Ga₂Si₄O₁₁ [P-1, No. 2] / r2SCAN+rVV10 / average volume per atom 13 Å3/atom